Calculated properties

Q: What does GFN1-xTB (tight binding) give for ordered ZrSe1.25S0.75 (Cm)?
A: The density of states within about 0.4 eV of the Fermi energy is 0.966 states/eV per atom.

Task: estimate the PBEsol result for hcp Ti (remark: doubtful).
Answer: average nearest-neighbor distance 2.838 angstrom and a-axis lattice constant 2.899 angstrom
As measured, it has a = 2.95, c = 4.681 Å (α (hcp), XRD).

Q: What does HSE06 give for Mg4BaSrSb4 (P2/m)?
A: The calculated bandgap is 1.39 eV.

Q: What does LDA give for NiHI (P63/mmc) (remark: doubtful)?
A: The density of states within about 0.2 eV of the Fermi energy is 0.404 states/eV per atom.

Q: What does WC give for Nb2HfPb3O9 (Cmmm) (+2% biaxial (100) strain at constant perpendicular cell length)?
A: The density of states within about 0.4 eV of the Fermi energy is 0.322 states/eV per atom, the energy difference ΔE with respect to the unstrained lattice is 13.35 meV/atom and the average in-plane normal stress (+ tensile, − compressive) is 7.509 GPa.

Task: estimate the PBEsol result for TaVO4 (I-4m2) (-1% biaxial strain parallel to (110)).
Answer: magnetic moment 0.32 μ_B/atom

Q: What does PBE give for InAlO3 (Pm-3m)?
A: The lowest optical phonon frequency at Γ (imaginary shown as negative) is -298.8 cm-1.

Q: What does RPBE+D3 give for Al2NP (P3m1)?
A: The lowest optical phonon frequency at Γ (imaginary shown as negative) is 143.1 cm-1.

Task: estimate the PBE+D3(BJ) result for CdHgPCl (Pmm2) (+2.4% biaxial strain in the (010) plane, other dimensions held).
Answer: energy difference ΔE with respect to the unstrained lattice 7.011 meV/atom and average in-plane normal stress (+ tensile, − compressive) 1.559 GPa

Task: estimate the PBE+D3(BJ) result for permingeatite (Cu3SbSe4) (+3% biaxial strain parallel to (001)).
Answer: density of states within about 0.2 eV of the Fermi energy 0.357 states/eV per atom

Task: estimate the optB88-vdW result for Ta2NbCN2 (P3m1) (remark: doubtful: it includes the strain energy of another functional's geometry).
Answer: E_form -1.18 eV/atom

Q: What does r2SCAN give for NiFe3Li3O8 (R-3m)?
A: The cell volume per atom is 9.4 Å^3/atom.

Task: estimate the PBEsol result for Bi2CoLi6 (P-62m) (remark: doubtful).
Answer: density of states within about 0.2 eV of the Fermi energy 0.636 states/eV per atom

Task: estimate the PBE+U result for Ni7FeGe4O16 (P-1).
Answer: E_form -1.67 eV/atom

Task: estimate the PBE+D3(BJ) result for MoWS2Se2 (P3m1) (-2% biaxial strain parallel to (0001)).
Answer: energy difference ΔE with respect to the unstrained lattice 12.45 meV/atom and average in-plane normal stress (+ tensile, − compressive) -5.569 GPa

Q: What does RPBE give for elpasolite Cs2LiLaCl6 (Fm-3m)?
A: The calculated min. direct gap is 4.330 eV.